Simulation summary

* TaWSi4 (P6222), anion: Si: DFT (r2SCAN) hydrolysis reaction energy ΔE for SiH4 generation -1.51 eV per H₂O